Calculated properties

a mean-field microkinetic model on optB88-vdW//rev-vdW-DF2 (worse than guessing on published processes) run on thermal ALD of CoSi2 on Co/Si-terminated CoSi2(110) from Co(acac)3, then SiCl4, then H2, doses: 10 Pa for 2 s then 100 Pa for 10 s then 100 Pa for 10 s, with 5 s purges, acac: acetylacetonate (remark: this model missed its lab check; the model has no sink for the precursor's carbon, so any that stays limits growth; some by-products' volatility is assumed; saturation is unsure, as dense layers rebuild the surface; no growth of CoSi2, with solid SiO2 favoured; that may be false, as this functional puts deposition too far uphill; not yet steady) finished: net per-cycle Co growth at 300 °C = 0.00 atoms/nm², net per-cycle Si growth at 300 °C = 0.0079 atoms/nm²